First-principles data

r2SCAN on HSE06 geometries run on c-BN, complex formed by a H interstitial and Mg substituting for B, charge +1, spin 1/2, about Cs symmetry, nucleus: Mg with 4 N at 1.83 to 1.86 Å, part of the defect, 1.86 Å from the atom with the most spin (remark: probably depends on the cell's size; the isotropic part lacks core polarization) finished: ²⁵Mg Fermi contact term a_iso = 5.07 MHz, anisotropic ²⁵Mg hyperfine coupling constant b (A∥ = a + 2b) = -2.14 MHz
DD-PBE0 on HSE06 geometries run on alpha-Al₂O₃ (space group R3̄c), complex formed by Mg substituting for Al and Ga substituting for Al, charge +1, spin 1, about C1 symmetry, nucleus: Mg with 6 O at 1.94 to 2.34 Å, part of the defect, 2.34 Å from the atom with the most spin (remark: the isotropic part lacks core polarization) finished: ²⁵Mg Fermi contact term a_iso = 1.09 MHz, anisotropic ²⁵Mg hyperfine coupling constant b (A∥ = a + 2b) = -0.30 MHz
r2SCAN on HSE06 geometries run on rocksalt MgO, Cu substituting for Mg, charge +1, spin 1, about Oh symmetry, nucleus: Mg with 6 O at 2.08 to 2.11 Å, 2.98 Å from the atom with the most spin, mean of 12 alike (remark: the isotropic part lacks core polarization) finished: ²⁵Mg Fermi contact term a_iso = 0.47 MHz, anisotropic ²⁵Mg hyperfine coupling constant b (A∥ = a + 2b) = -0.11 MHz